First-principles data

Ca2 Ga3 La1 O8 [Pmc2₁, orthorhombic] | HSE06 | computed least direct gap: 4.54 eV | density: 5.51 g/cm³ | energy above competing phases: 32 meV/atom